GGA-PBEsol run on La5YF18 [C2] finished: total magnetic moment per atom = 0.00 μB per atom
HSE06 hybrid DFT run on barium tetraborate [Pnma] finished: theoretical smallest direct gap = 8.59 eV
DD-r2SCANH with spin-orbit coupling run on PbBi12O20 [I23] finished: theoretical Eg = 3.40 eV
r2SCAN meta-GGA run on ZnMg2F6 [P321] finished: bulk elastic modulus = 102 GPa